Calculated properties

According to a mean-field microkinetic model on optB88-vdW//rev-vdW-DF2 (worse than guessing on published processes), thermal ALD of Cu on Cu(111) with an [Cu(Me-amd)]2 half-cycle then a H2O half-cycle (doses: 10 Pa for 2 s then 100 Pa for 10 s, with 5 s purges, Me-amd: N,N'-dimethylacetamidinate) (remark: this model missed its lab check; the precursor already loosens a ligand as it lands; the model has no sink for the precursor's carbon, so any that stays limits growth; unlimited, CVD-like growth from an endless supply of gas; not yet steady) has a net growth per cycle of copper at a deposition temperature of 200 °C of 30 atoms/nm².